Computed values

- In-Ga-O in the amorphous phase (In:Ga at. ratio 1:2), O atom (bonded to 2 In and 1 Ga; 3.82 Å from the defect) at an O vacancy holding two H (charge 0; as two H on metals; the missing O was bonded to 2 Ga; nearest metals Ga at 1.7 Å, Ga at 1.9 Å, Ga at 2.6 Å, In at 3.4 Å and In at 3.5 Å): DFT-r2SCAN (remark: such values missed their lab check; a learned potential made the glass; includes a lasting rearrangement of the glass) quadrupole coupling C_Q of ¹⁷O 5.23 MHz, field-gradient asymmetry η 0.09